DFT results

With SevenNet-0 (machine-learned potential), we obtain for Li6PO5I in F-43m a longitudinal speed of sound in a polycrystal of 5.465 km/s, a transverse speed of sound in a polycrystal of 3.097 km/s and an elastic Debye temperature of 447.3 K. With DFT-PBEsol, we obtain for MnCu3Te2Se2 in Cmm2 a longitudinal speed of sound in a polycrystal of 2.933 km/s, a transverse speed of sound in a polycrystal of 1.613 km/s and an elastic Debye temperature of 190.5 K. Calculations on Co5 Zr1 in F-43m with PET-OMat-S (machine-learned potential) yield a longitudinal speed of sound in a polycrystal of 5.312 km/s, a transverse speed of sound in a polycrystal of 2.631 km/s and an elastic Debye temperature of 376.5 K. With PET-OMAD-S (machine-learned potential), we obtain for Ca1 Cu1 in Pm-3m (fixed CaZn cell) a longitudinal speed of sound in a polycrystal of 3.714 km/s, a transverse speed of sound in a polycrystal of 2.144 km/s and an elastic Debye temperature of 247.2 K. With PET-OMat-S (machine-learned potential), we obtain for Cu2 H4 Rb1 Tl1 in F-43m a longitudinal speed of sound in a polycrystal of 3.469 km/s, a transverse speed of sound in a polycrystal of 1.501 km/s and an elastic Debye temperature of 207.5 K. With PET-OMat-S (machine-learned potential), we obtain for Co1 Ge1 Ir1 Mn1 in F-43m a longitudinal speed of sound in a polycrystal of 4.835 km/s, a transverse speed of sound in a polycrystal of 2.396 km/s and an elastic Debye temperature of 338.4 K. With DFT-PBEsol, we obtain for Al1 Co1 Fe1 Ti1 in F-43m a longitudinal speed of sound in a polycrystal of 7.592 km/s, a transverse speed of sound in a polycrystal of 4.474 km/s and an elastic Debye temperature of 648.4 K. Calculations on Au8 Fe3 in C2/m (fixed Fe3Pd8 cell) with DFT (r2SCAN) yield a longitudinal speed of sound in a polycrystal of 4.545 km/s, a transverse speed of sound in a polycrystal of 1.838 km/s and an elastic Debye temperature of 255.0 K. With DFT-PBEsol, we obtain for Pb7 Se8 Sn1 in Fm-3m (fixed Pb7SnS8 cell) a longitudinal speed of sound in a polycrystal of 3.813 km/s, a transverse speed of sound in a polycrystal of 2.006 km/s and an elastic Debye temperature of 227.3 K. With SevenNet-l3i5 (machine-learned potential), we obtain for In7 Li1 in Fm-3m a longitudinal speed of sound in a polycrystal of 2.283 km/s, a transverse speed of sound in a polycrystal of 0.427 km/s and an elastic Debye temperature of 49.08 K. With DFT (r2SCAN), we obtain for Mn2 Ni1 Sn3 in Cmmm a longitudinal speed of sound in a polycrystal of 3.781 km/s, a transverse speed of sound in a polycrystal of 2.146 km/s and an elastic Debye temperature of 264.0 K. With SevenNet-0 (machine-learned potential), we obtain for V6SnSi in Pm-3 a longitudinal speed of sound in a polycrystal of 5.953 km/s, a transverse speed of sound in a polycrystal of 2.820 km/s and an elastic Debye temperature of 390.5 K.